{"formula": "ordered Si0.5Ge0.5O2", "sg": "P21/c, monoclinic", "xc": "DFT-PBE", "density [g/cm^3]": 5.143, "mean nearest-neighbor separation [Å]": 1.797, "a-axis lattice constant [Å]": 5.169, "b lattice parameter [Å]": 4.368, "c [Å]": 5.168, "lattice parameter β (conventional cell) [deg]": 114.3}